Calculated properties

crystal & theory & remark & result \\
\hline
PtSe2/SnSe van der Waals heterostructure & r2SCAN+rVV10 with HSE06 band edges & - & ΔEc (PtSe2 relative to SnSe) -0.649 eV \\
WSTe on ZrS2 & r2SCAN+rVV10 with HSE06 band edges & unreliable, as it has next to no gap & ΔEc (WSTe relative to ZrS2) 1.45 eV \\
WTeSe on WSTe & r2SCAN+rVV10 with HSE06 band edges & - & ΔEc (WTeSe relative to WSTe) -0.879 eV \\
SnSe/HfS3 van der Waals heterostructure & r2SCAN+rVV10 with HSE06 band edges & unreliable, as it has next to no gap & ΔEc (SnSe relative to HfS3) 1.39 eV \\
ZrSeS/WSTe van der Waals heterostructure & r2SCAN+rVV10 with HSE06 band edges & unreliable, as it has next to no gap & ΔEc (ZrSeS relative to WSTe) -1.39 eV \\
YOBr/GaS van der Waals heterostructure & r2SCAN+rVV10 with HSE06 band edges & - & ΔEc (YOBr relative to GaS) 1.37 eV \\
MoTe2 on GeSe & r2SCAN+rVV10 with HSE06 band edges & - & ΔEc (MoTe2 relative to GeSe) -0.571 eV \\
SnSe2/MoSe2 van der Waals heterostructure & r2SCAN+rVV10 with HSE06 band edges & - & ΔEc (SnSe2 relative to MoSe2) -1.21 eV \\
GaSe/Sb2Te3 van der Waals heterostructure & r2SCAN+rVV10 with HSE06 band edges & - & ΔEc (GaSe relative to Sb2Te3) 1.08 eV \\
PtSTe/WTeS van der Waals heterostructure & r2SCAN+rVV10 with HSE06 band edges & - & ΔEc (PtSTe relative to WTeS) 0.523 eV \\
MoTe2 on MoSe2 & r2SCAN+rVV10 with HSE06 band edges & - & ΔEc (MoTe2 relative to MoSe2) 0.0453 eV \\
MoSe2 on WTeS & r2SCAN+rVV10 with HSE06 band edges & - & ΔEc (MoSe2 relative to WTeS) 0.537 eV \\
CdI2/PtSeS van der Waals heterostructure & r2SCAN+rVV10 with HSE06 band edges & - & ΔEc (CdI2 relative to PtSeS) 0.994 eV \\
PbO/HfS2 van der Waals heterostructure & r2SCAN+rVV10 with HSE06 band edges & unreliable, as it has next to no gap & ΔEc (PbO relative to HfS2) 2.69 eV \\
SnSe2/GeS van der Waals heterostructure & r2SCAN+rVV10 with HSE06 band edges & - & ΔEc (SnSe2 relative to GeS) -1.78 eV \\
MoSeS on WSSe & r2SCAN+rVV10 with HSE06 band edges & - & ΔEc (MoSeS relative to WSSe) -1.00 eV \\
AlOCl/SnSb2Te4 van der Waals heterostructure & r2SCAN+rVV10 with HSE06 band edges & - & ΔEc (AlOCl relative to SnSb2Te4) 2.99 eV \\
WSe2/MoTe2 van der Waals heterostructure & r2SCAN+rVV10 with HSE06 band edges & - & ΔEc (WSe2 relative to MoTe2) 0.230 eV \\
PtSeTe on ZrS2 & r2SCAN+rVV10 with HSE06 band edges & unreliable, as it has next to no gap & ΔEc (PtSeTe relative to ZrS2) 1.03 eV \\
phosphorene on PtTe2 & r2SCAN+rVV10 with HSE06 band edges & - & ΔEc (phosphorene relative to PtTe2) 0.178 eV \\
MoTeSe/Mo0.5W0.5S2 van der Waals heterostructure & r2SCAN+rVV10 with HSE06 band edges & - & ΔEc (MoTeSe relative to Mo0.5W0.5S2) -0.158 eV \\
SnSb2Te4/Bi2Te3 van der Waals heterostructure & r2SCAN+rVV10 with HSE06 band edges & unreliable, as it has next to no gap & ΔEc (SnSb2Te4 relative to Bi2Te3) 0.567 eV \\
HfNI on ZrNCl & r2SCAN+rVV10 with HSE06 band edges & - & ΔEc (HfNI relative to ZrNCl) 0.707 eV \\
WTeS/Mo0.75W0.25Te2 van der Waals heterostructure & r2SCAN+rVV10 with HSE06 band edges & - & ΔEc (WTeS relative to Mo0.75W0.25Te2) -0.624 eV \\
PbO on GeH & r2SCAN+rVV10 with HSE06 band edges & - & ΔEc (PbO relative to GeH) 1.37 eV \\
BiOCl on MoSeS & r2SCAN+rVV10 with HSE06 band edges & - & ΔEc (BiOCl relative to MoSeS) -0.299 eV \\
MoTeS/BiOBr van der Waals heterostructure & r2SCAN+rVV10 with HSE06 band edges & - & ΔEc (MoTeS relative to BiOBr) 0.0905 eV \\
MgI2/GeI2 van der Waals heterostructure & r2SCAN+rVV10 with HSE06 band edges & - & ΔEc (MgI2 relative to GeI2) 1.08 eV \\
CaI2/WTe2 van der Waals heterostructure & r2SCAN+rVV10 with HSE06 band edges & - & ΔEc (CaI2 relative to WTe2) 1.12 eV \\
InOCl/CdI2 van der Waals heterostructure & r2SCAN+rVV10 with HSE06 band edges & - & ΔEc (InOCl relative to CdI2) -0.948 eV \\
ZrNI/MoTeSe van der Waals heterostructure & r2SCAN+rVV10 with HSE06 band edges & - & ΔEc (ZrNI relative to MoTeSe) -0.0559 eV \\
BN on Cu2WS4 & r2SCAN+rVV10 with HSE06 band edges & - & ΔEc (BN relative to Cu2WS4) 2.84 eV \\